Computed values

V3S4 (space group P63/m, #176) by WC → theoretical E_gap 0.0 eV
GaInAsSb (space group R3m, #160) by PET-OMat-S (machine-learned potential) → Hill shear modulus 26.20 GPa, Young's modulus (Voigt–Reuss–Hill average) 66.03 GPa, stiffness matrix element C11 86.51 GPa, stiffness matrix element C12 30.12 GPa, stiffness matrix element C13 21.33 GPa, stiffness matrix element C33 94.56 GPa